Simulation summary

TiMoC (P3m1) by PET-OMat-S (machine-learned potential) -> stiffness matrix element C44 65.49 GPa
EuSrAsI (R3m) by PET-OMat-S (machine-learned potential) -> stiffness matrix element C44 16.92 GPa, Poisson's ratio (Hill) 0.232, longitudinal acoustic velocity (polycrystalline average) 3.082 km s⁻¹, polycrystalline transverse sound velocity 1.820 km s⁻¹, θ_D^el 183.2 K
yttrium scandium nitride (Y2Sc3N5) (I4/mmm) by GGA-PBEsol -> stiffness matrix element C44 141.3 GPa
CoPdNi (I4mm) by MACE-MPA-0 (machine-learned potential) -> stiffness matrix element C44 119.0 GPa, Poisson's ratio (Hill) 0.296, longitudinal acoustic velocity (polycrystalline average) 5.542 km s⁻¹, polycrystalline transverse sound velocity 2.982 km s⁻¹, θ_D^el 426.2 K
scandium indium aluminum oxide (ScInAl2O6) (R3) by MACE-MPA-0 (machine-learned potential) -> stiffness matrix element C44 86.52 GPa, frequency of the highest optical mode at Γ in the computed cell 667.9 cm^-1, Poisson's ratio (Hill) 0.294, longitudinal acoustic velocity (polycrystalline average) 7.973 km s⁻¹, polycrystalline transverse sound velocity 4.306 km s⁻¹, θ_D^el 652.5 K
Sr2CdSi2O7 (P-421m) by SevenNet-l3i5 (machine-learned potential) -> stiffness matrix element C44 22.39 GPa, frequency of the highest optical mode at Γ in the computed cell 974.8 cm^-1, Poisson's ratio (Hill) 0.326, longitudinal acoustic velocity (polycrystalline average) 5.181 km s⁻¹, polycrystalline transverse sound velocity 2.633 km s⁻¹, θ_D^el 353.3 K
AlGa3Te2SeS (P3m1) by PET-OMAD-S+D3(BJ) (machine-learned potential) -> stiffness matrix element C44 11.95 GPa, frequency of the highest optical mode at Γ in the computed cell 407.1 cm^-1, mixing enthalpy with respect to P3m1 Ga4Te2SeS and P3m1 Al4Te2SeS 14.61 meV/atom, Poisson's ratio (Hill) 0.265
In2GaPAs2 (P3m1) by PET-OMat-S (machine-learned potential) -> stiffness matrix element C44 26.08 GPa, Poisson's ratio (Hill) 0.272, estimated Vickers hardness (empirical correlation) 4.332 GPa, longitudinal acoustic velocity (polycrystalline average) 4.291 km s⁻¹, polycrystalline transverse sound velocity 2.400 km s⁻¹, θ_D^el 266.2 K
HgZnSeTe (P3m1) by GGA-PBEsol -> stiffness matrix element C44 15.15 GPa, Poisson's ratio (Hill) 0.344, longitudinal acoustic velocity (polycrystalline average) 3.173 km s⁻¹, polycrystalline transverse sound velocity 1.545 km s⁻¹, θ_D^el 169.7 K
InGaAlN3 (P3m1) by PET-OMat-S (machine-learned potential) -> stiffness matrix element C44 73.80 GPa, Poisson's ratio (Hill) 0.260, estimated Vickers hardness (empirical correlation) 13.15 GPa, longitudinal acoustic velocity (polycrystalline average) 6.986 km s⁻¹, polycrystalline transverse sound velocity 3.978 km s⁻¹, θ_D^el 563.5 K
vanadium cobalt silicide (VCoSi) (F-43m) by GGA-PBE -> stiffness matrix element C44 112.2 GPa
Y2Sc2InN5 (I4/mmm) by PET-OMat-S (machine-learned potential) -> stiffness matrix element C44 113.9 GPa, Poisson's ratio (Hill) 0.221